formula, space group, system, method, remark, result
bare GaN(10-10), -, "F atom (bonded to C; F-C 1.36 Å; one of 2 alike) of intact adsorbed hexafluorobutadiene, coverage 1.01 per nm²", PBEsol ΔSCF on r²SCAN+rVV10 geometries, "its lab check passed, but had no case like this", "F 1s binding energy (referenced to the vacuum level of the adsorbate-free surface, calibrated to one measured line) 690.78 eV"
HZO, #7, "Al substitutional on Hf adjacent to an Y substitutional on Hf (Al_Hf–Y_Hf), polar orthorhombic phase, Hf and Zr in alternate (001) planes, charge -1, spin 1/2, about C1 symmetry, nucleus: Al with 6 O at 1.90 to 2.01 Å, part of the defect, 1.9 Å from the atom with the most spin", hybrid DFT (HSE06), this charge is never the stable one; the isotropic part lacks core polarization, isotropic hyperfine parameter a for ²⁷Al -30.2 MHz; axial part b of the aluminum-27 hyperfine interaction (A∥ = A_iso + 2b) 0.95 MHz
titanium aluminide, #123, "L10 structure, in tension along [110], other stresses relaxed", DFT (r2SCAN), -, interatomic distance for the most elongated Ti–Ti neighbor pair under 0% tensile strain 2.811 Å; interatomic distance for the most elongated Ti–Ti neighbor pair under 1% tensile strain 2.839 Å; interatomic distance for the most elongated Ti–Ti neighbor pair under 2.5% tensile strain 2.881 Å; interatomic distance for the most elongated Ti–Ti neighbor pair under 5% tensile strain 2.951 Å
wurtzite ZnO, P63mc, "Mg on Zn's site next to Sn on Zn's site, charge +1, spin 1/2, about Cs symmetry, nucleus: O with 1 Mg at 1.96 Å and 3 Zn at 1.97 to 2.02 Å, 3.18 Å from the atom with the most spin", hybrid DFT (HSE06), probably depends on the cell's size, ¹⁷O hyperfine coupling (A_xx + A_yy + A_zz)/3 -24.2 MHz; anisotropic ¹⁷O hyperfine coupling constant b (A∥ = a + 2b) -1.22 MHz; e²qQ/h for ¹⁷O 1.95 MHz; η_EFG 0.24; atomic spin population (Voronoi partitioning) 0.013 electrons; local s-channel spin population (PAW-sphere projection) 0.003 electrons
a-In–Ga–Zn–O with cation ratio In:Ga:Zn = 2:1:2, -, "Zn atom (bonded to 4 O; 3.85 Å from the defect) at interstitial H (charge -1; as a hydroxyl; nearest metals In at 2.6 Å, In at 2.6 Å, Zn at 2.8 Å, In at 2.9 Å and Zn at 3.1 Å)", DFT (r2SCAN), "not checked against measurements; a learned potential made the glass; it may ionize in a larger cell; metals trap two of the electrons, and in HSE06 such forms are almost never as stable as charge +1; without the cell's charged background, about 0.2 eV higher per unit of positive charge; with the core hole its sign may differ", "Zn 1s XPS binding energy shift (initial-state approximation) referenced to the mean of all Zn sites in the defect-free film -0.11 eV; Zn 1s binding energy shift without final-state effects, relative to the same atom in the absence of the defect -0.08 eV"
intermediate IM2 in the Si-O bond-breaking reaction of HF2⁻(aq) with the SiO2 model cluster SiF3-OSiH3, -, "no further explicit waters, etchant at 1 mol/L, associative path; at this point: adduct", B3LYP-D4/C-PCM, -, distance between the central Si and the leaving O 1.982 Å
subsurface interstitial F under the Mo/Si-terminated tetragonal MoSi2(110) surface, -, "the most weakly bound atom of an adsorbed layer of 9.3 F atoms/nm² (5 per cell), with the others left on the surface, most stable site 2.15 to 4.3 Å deep", rev-vdW-DF2, "metastable, as a structure with a displaced host atom lies lower", perpendicular height of fluorine measured from the outermost atoms of the clean surface -2.85 Å; nearest F–Si separation 1.78 Å; nearest F–Mo separation 2.15 Å; distance d_F–F to the nearest neighbouring F of the overlayer 5.01 Å; net charge on fluorine (Bader partitioning) -0.93 e
reaction Co(iPr-dad)2(g) + 4 SiH3Cl(g) → CoSi2(s) + 2 CH3CCH(g) + 2 SiCl2(g) + 3 C2H4(g) + 4 HCN(g) + 10 H2(g), -, "iPr-dad: 1,4-diisopropyl-1,4-diazabutadiene", r²SCAN+rVV10//rev-vdW-DF2, "this method missed its lab check, putting depositions too far uphill", ΔE_el for the reaction 16.66 eV; Gibbs free energy change at 200 °C for gaseous reactants and products each at 1 bar 3.67 eV; Gibbs free energy change at 300 °C for gaseous reactants and products each at 1 bar 1.36 eV; Gibbs free energy change at 400 °C for gaseous reactants and products each at 1 bar -0.95 eV